Computed values

We ran MACE-MPA-0 (machine-learned potential) on MgSc2GeO6 (space group R3, No. 146) and found that its VRH shear modulus G is 85.43 GPa, its Hill-averaged Young's modulus is 216.3 GPa, its elastic constant C11 is 294.9 GPa, its elastic constant C12 is 125.0 GPa, its elastic constant C13 is 81.76 GPa and its elastic constant C33 is 238.4 GPa.
When a ZrAgAl(11-20) slab (space group P-6m2, No. 187) (4.5 Å film) is calculated with r²SCAN+rVV10+SOC, the electronic DOS in a window of about ±0.2 eV centered on the Fermi energy is 1.300 states/eV per atom.